Relaxed structures from a DFT study of these cases:
- interstitial Cl in Zr2Si (I4/mcm)
- off-center Cl on Zr's site in Zr2Si (I4/mcm)
- Cl on Si's site in Zr2Si (I4/mcm)

They can include metastable forms and reference structures, such as a clean host or a free molecule. Learned potentials proposed many of the starting structures, and made any amorphous part.

A periodic cell (ClSi64Zr128), relaxed in r2SCAN:
193
Lattice="-13.2533 0 -10.6049 0 13.2533 -10.6049 0 -13.2533 -10.6049" pbc="T T T"
Zr -10.992 1.039 -29.157
Zr -10.985 -1.045 -26.479
Zr -8.894 1.046 -26.515
Zr -12.2 2.28 -26.515
Zr -11.928 -4.516 -26.307
Si -13.248 -6.647 -25.155
Si -6.625 0.01 -25.193
Si -9.93 3.315 -25.193
Si -13.25 6.617 -25.197
Si -9.865 -3.289 -25.117
Si -13.229 0.075 -25.117
Zr -7.666 2.274 -23.866
Zr -12.197 4.347 -23.878
Zr -10.939 -5.612 -23.781
Zr -12.2 -2.26 -23.843
Zr -8.883 -1.031 -23.849
Zr -10.971 1.057 -23.849
Si -13.244 6.596 -22.569
Si -13.251 -6.635 -22.52
Si -9.921 -3.305 -22.511
Si -13.245 0.018 -22.511
Si -6.627 0.013 -22.541
Si -9.927 3.313 -22.541
Zr -12.208 -10.993 -21.207
Zr -10.985 -7.684 -21.197
Zr -8.889 -5.584 -21.199
Zr -12.206 -4.358 -21.196
Zr -5.612 -4.36 -21.233
Zr -7.671 -2.255 -21.204
Zr -10.978 -1.038 -21.193
Zr -4.375 -1.028 -21.232
Zr -8.892 1.048 -21.212
Zr -2.27 1.047 -21.21
Zr -12.195 2.269 -21.204
Zr -5.579 2.276 -21.216
Zr -7.664 4.361 -21.216
Zr -10.967 5.565 -21.232
Zr -8.893 7.67 -21.21
Zr -12.204 8.876 -21.232
Si -3.403 -3.273 -19.954
Si -13.213 6.537 -19.954
Si -9.942 -9.948 -19.877
Si -6.629 -6.629 -19.886
Si -9.936 -3.311 -19.875
Si -13.251 0.004 -19.875
Si -6.633 0.016 -19.891
Si -0.002 -0.012 -19.879
Si -9.924 3.307 -19.891
Si -3.315 3.318 -19.887
Si -6.622 6.625 -19.887
Si -9.952 9.938 -19.879
Zr -12.208 -8.898 -18.556
Zr -8.895 -7.674 -18.558
Zr -10.982 -5.584 -18.551
Zr -4.375 -5.579 -18.57
Zr -7.677 -4.36 -18.555
Zr -12.21 -2.27 -18.555
Zr -5.624 -2.249 -18.571
Zr -8.896 -1.041 -18.556
Zr -2.306 -1.022 -18.588
Zr -10.981 1.044 -18.556
Zr -4.374 1.06 -18.559
Zr -7.668 2.272 -18.557
Zr -1.048 2.269 -18.564
Zr -12.189 4.316 -18.571
Zr -5.58 4.36 -18.56
Zr -8.88 5.566 -18.559
Zr -10.962 7.634 -18.588
Zr -7.671 8.892 -18.564
Zr -12.212 10.981 -18.568
Zr -8.901 12.201 -18.552
Si -3.414 -3.272 -17.279
Si -13.212 6.526 -17.279
Si -9.937 -9.942 -17.236
Si -6.624 -6.627 -17.234
Si -9.94 -3.312 -17.232
Si -13.252 0 -17.232
Si -6.637 0.009 -17.23
Si -0.01 0.007 -17.24
Si -9.931 3.303 -17.23
Si -3.317 3.319 -17.237
Si -6.621 6.623 -17.237
Si -9.933 9.93 -17.24
Cl -0.398 -3.712 -17.009
Zr -2.192 -5.505 -15.957
Zr -5.58 -10.981 -15.911
Zr -7.667 -8.893 -15.911
Zr -10.981 -7.674 -15.913
Zr -4.349 -7.662 -15.916
Zr -8.891 -5.579 -15.908
Zr -12.21 -4.361 -15.91
Zr -5.586 -4.36 -15.907
Zr -7.679 -2.263 -15.904
Zr -10.988 -1.048 -15.907
Zr -4.385 -1.023 -15.898
Zr -8.899 1.041 -15.902
Zr -2.273 1.082 -15.9
Zr -12.203 2.261 -15.904
Zr -5.584 2.269 -15.904
Zr -7.671 4.356 -15.904
Zr -1.046 4.358 -15.913
Zr -10.963 5.555 -15.898
Zr -4.356 5.584 -15.909
Zr -8.858 7.667 -15.9
Zr -2.269 7.671 -15.913
Zr -5.582 8.894 -15.913
Zr -7.66 10.993 -15.911
Zr -1.203 -1.988 -15.702
Si -3.313 -9.934 -14.586
Si -6.621 -6.626 -14.586
Si -9.942 -3.314 -14.581
Si -3.334 -3.309 -14.55
Si -6.638 0.002 -14.573
Si -9.938 3.302 -14.573
Si -3.32 3.318 -14.58
Si -6.622 6.62 -14.58
Si -3.323 9.944 -14.592
Zr -4.357 -12.2 -13.262
Zr -5.574 -8.887 -13.26
Zr -8.887 -7.67 -13.262
Zr -2.265 -7.665 -13.262
Zr -10.981 -5.589 -13.269
Zr -4.352 -5.579 -13.262
Zr -7.672 -4.358 -13.257
Zr -12.213 -2.273 -13.258
Zr -8.9 -1.047 -13.253
Zr -10.987 1.04 -13.253
Zr -5.588 4.352 -13.259
Zr -2.27 5.571 -13.269
Zr -4.369 7.67 -13.269
Zr -1.049 8.89 -13.282
Zr -5.593 10.996 -13.273
Zr -1.04 -4.354 -13.208
Zr -5.596 -2.266 -13.245
Zr -2.298 -0.999 -13.177
Zr -4.381 1.061 -13.246
Zr -7.676 2.264 -13.249
Zr -1.051 2.289 -13.24
Zr -12.206 4.344 -13.245
Zr -8.879 5.559 -13.246
Zr -7.651 8.889 -13.24
Si -3.344 9.949 -11.964
Si -3.309 -9.935 -11.934
Si -6.621 -6.622 -11.934
Si -9.942 -3.316 -11.939
Si -3.321 -3.311 -11.915
Si -6.636 -0.001 -11.921
Si -9.941 3.304 -11.921
Si -3.325 3.312 -11.93
Si -6.628 6.615 -11.93
Zr -2.318 7.622 -10.71
Zr -1.044 -8.898 -10.6
Zr -4.356 -7.669 -10.608
Zr -2.268 -5.581 -10.602
Zr -5.585 -4.357 -10.6
Zr -7.68 -2.268 -10.602
Zr -1.045 -2.266 -10.591
Zr -10.992 -1.052 -10.611
Zr -4.371 -1.045 -10.592
Zr -8.902 1.038 -10.597
Zr -2.271 1.051 -10.594
Zr -5.587 2.266 -10.598
Zr -1.046 4.328 -10.628
Zr -7.674 4.353 -10.598
Zr -4.375 5.565 -10.615
Zr -1.064 10.989 -10.627
Si 0 -6.629 -9.273
Si -3.316 -3.313 -9.273
Si -6.635 -0.002 -9.272
Si -3.316 3.311 -9.281
Zr -1.251 8.689 -8.36
Zr -2.269 -7.671 -7.955
Zr -4.358 -5.582 -7.955
Zr -1.045 -4.359 -7.951
Zr -5.585 -2.269 -7.951
Zr -4.361 1.045 -7.953
Zr -7.672 2.268 -7.953
Zr -5.578 4.362 -7.954
Zr -2.266 5.565 -7.966
Zr -2.27 -1.042 -7.946
Zr -1.047 2.263 -7.95
Si 0.001 -6.629 -6.631
Si -3.316 -3.313 -6.631
Si -6.629 0.003 -6.631
Si -3.314 3.316 -6.629
Zr -1.047 -2.27 -5.306
Zr -4.361 -1.041 -5.308
Zr -2.266 1.049 -5.303
Zr -1.047 4.354 -5.302
Si -0.001 -0.003 -3.976
Zr -2.275 -1.041 -2.664
Zr -1.045 2.268 -2.653
Si -0.003 -0.002 -1.334
